Simulation summary

Calculations on [TaO(C₂H₄NO₂)(OH)₃]⁻ dissolved in water (distorted octahedral, singlet, ligand bound by 1 O on N and 1 carbonyl O, protonated at amide N; ligand, in any protonation state: acetohydroxamate) with B3LYP-D4/C-PCM with no outer waters yield a bond length from Ta to the ligand's O on N of 2.118 Å, a bond length from Ta to the ligand's carbonyl O of 2.326 Å, a bond length from Ta to oxo of 1.788 Å, a shortest bond length from Ta to hydroxide of 2.003 Å and a longest bond length from Ta to hydroxide of 2.010 Å.